Task: estimate the OFR2 result for NaCl-type CaTe (+4.5% biaxial strain parallel to (110)).
Answer: calculated Eg (direct) 2.464 eV